{"compound": "M-phase (P21/c) Hf0.5Zr0.5O2 (011) film with 8 layers of metal ions and vacuum on both sides", "system": "alternating Hf/Zr layers, coverage of 3 HF per 38 Å² surface cell on each side", "method": "LDA on r²SCAN+rVV10 geometries", "remark": "not checked against measurements; sensitive to the arrangement of H", "absolute value of the vacuum-level discontinuity across the film [eV]": 0.06}